{"compound": "tetragonal KNaNdTaO5", "space_group": "#129", "system": "holes", "method": "r2SCAN with spin–orbit coupling", "Seebeck coefficient S at T = 900 K and doping concentration 1e+18 cm⁻³ [uV/K]": 734, "Seebeck coefficient S at T = 900 K and doping concentration 1e+19 cm⁻³ [uV/K]": 536, "Seebeck coefficient S at T = 900 K and doping concentration 1e+20 cm⁻³ [uV/K]": 340, "Seebeck coefficient S at T = 900 K and doping concentration 1e+21 cm⁻³ [uV/K]": 159}